DFT results

1. Ti3Pd5 (P4/mmm): DFT-r2SCAN atomic volume 15 A^3/atom
2. hafnium ruthenium antimonide Hf3Ru4Sb (R-3m): DFT-r2SCAN (remark: doubtful) c-axis length 22.41 Å
3. U2N2S (P-3m1): HSE03 calculated energy gap 0.0 eV
4. lead mercury zinc sulfide Pb3HgZn3S7 (R3m): DFT-HSE06 E_form -0.5 eV/atom
5. W-Mo-Ru-Co compound WMoRuCo (Pmm2): DFT-PBEsol mean density of states in a window of roughly ±0.2 eV centred on EF 1.047 states/eV per atom, avg. Fermi velocity vF 3.533 10⁵ m/s
6. barium lead tin oxide BaPbSn2O6 (Pmm2), (010) in-plane biaxial strain of -4.5%, no out-of-plane cell relaxation: DFT-r2SCAN (remark: doubtful) hole conductivity effective mass (directional harmonic mean) 0.930 m_0
7. perovskite KNiF3 (Pm-3m), biaxial ε∥ = -0.75%, (001) plane: DFT-r2SCAN crystal density 4.079 g/cm^3, mean distance to the closest neighbouring atom 2.151 Å, shortest center-to-vertex distance in the K coordination polyhedron 2.803 Å, d_max from K to its first coordination shell 2.820 Å, strain along the (001) plane normal 0.429 %; vs experiment: unstrained KNiF3 (perovskite, Pm-3m): density 3.99 g/cm³
8. TaPtS2Se2 (P2/m), pressure: 8 GPa: rev-vdW-DF2 calculated energy gap 0.0 eV
9. Hf2VC2N (Imm2): PET-MAD-S 1.6 (machine-learned potential) GH 156.6 GPa, modulus of elasticity (Hill average) 387.6 GPa, Hill-averaged Poisson ratio 0.237, longitudinal wave speed cL in a polycrystal 6.410 km/s, shear sound speed (polycrystalline) 3.761 km/s, Debye temperature (elastic) 555.7 K
10. As8Te3 (R-3m), -4.5% biaxial strain in the (0001) plane, other dimensions held: rev-vdW-DF2 (remark: doubtful: two programs disagree under rev-vdW-DF2) E_strain 45.81 meV/atom
11. cesium rubidium iron fluoride Cs2RbFeF6 (I4/m), ferromagnetic: DFT-HSE06 calculated energy gap 5.1 eV
12. Mg-Pt-Sn compound MgPt5Sn (P4/mmm): rVV10 mean density of states in a window of roughly ±0.2 eV centred on EF 0.720 states/eV per atom, GH 60.29 GPa, modulus of elasticity (Hill average) 160.1 GPa, elastic constant C11 215.9 GPa, elastic constant C12 134.2 GPa, elastic constant C13 121.6 GPa
13. 3R-InSe, biaxial ε∥ = -2.4%, (10-10) plane: rev-vdW-DF2 E_strain 5.921 meV/atom, direction-averaged in-plane stress σip (positive for tension) -1.363 GPa
14. rubidium zinc indium chloride RbZnInCl6 (P312): DFT-HSE06 calculated smallest direct gap 5.251 eV, hole conductivity effective mass (directional harmonic mean) 2.277 m_0
15. AgH4WNO4 (I-4): r²SCAN+D3(BJ) atomic volume 13 A^3/atom
16. C2H9N4O4Bi (Cc): HSE06+D3 atomic volume 10 A^3/atom
17. NiO (I4/mmm), spins parallel: HSEsol magnetic moment per atom 1.0 Bohr magnetons per atom
18. magnesium lead phosphide MgPbP2 (I-42d): PET-OMat-S (machine-learned potential) atomic volume 27 A^3/atom
19. Pd-Pt-In compound Pd2Pt6In (Imm2), biaxial ε∥ = +1.5%, (100) plane: DFT-PBEsol atomic volume 15 A^3/atom
20. Sn2Sb2Te3S2 (Cm), -4.5% biaxial strain in the (100) plane: DFT-r2SCAN lattice parameter along the a axis 13.75 Å, unit cell dimension b 5.742 Å, c-axis length 9.213 Å, crystal density 5.820 g/cm^3, mean distance to the closest neighbouring atom 2.747 Å, shortest center-to-vertex distance in the Sn coordination polyhedron 2.579 Å
21. BaSr3Y2O6 (C2): DFT-HSE06 calculated energy gap 0.0 eV
22. magnesium aluminum oxide MgAl2O4 (Cmcm): DFT-PBEsol calculated energy gap 5.1 eV
23. chromium indium phosphide Cr6InP (Pm-3), constrained to the Cr6AlP lattice: DFT-PBEsol calculated energy gap 0.0 eV
24. titanium vanadium oxide TiV3O8 (Pm), +1.2% [100]/[010] shear strain: DFT-r2SCAN maximum local spin moment 1.082 μ_B, E_strain 0.225 meV/atom, shearing stress 0.260 GPa
25. AlNb3 (Immm): MS1 mean density of states in a window of roughly ±0.2 eV centred on EF 0.966 states/eV per atom, avg. Fermi velocity vF 3.384 10⁵ m/s
26. La-Co-Zn compound LaCoZn3 (Pm-3m), pressure: 15 GPa: DFT-PBEsol atomic volume 17 A^3/atom
27. Fe-Au compound Fe3Au2 (P4/mmm): DFT-PBEsol atomic volume 14 A^3/atom
28. Ti3MoCo2Si2Ge (Ima2): DFT-HSE06 calculated energy gap 0.0 eV
29. RbIBr (Cm): HISS calculated energy gap 2.1 eV
30. Co-Ni-Al compound Co3NiAl4 (Im-3m): DFT-PBEsol crystal density 6.256 g/cm^3, mean distance to the closest neighbouring atom 2.455 Å, lattice parameter along the a axis 5.670 Å, ⟨dNN⟩ (Ni site, 8-fold coordination) 2.455 Å
31. Ta-Nb-Mo compound TaNbMo14 (Cmmm): DFT-r2SCAN mean density of states in a window of roughly ±0.4 eV centred on EF 0.530 states/eV per atom
32. VAu2 (Cmcm), +3.6% biaxial strain in the (010) plane, other dimensions held: DFT-PBEsol magnetic moment per atom 0.0 Bohr magnetons per atom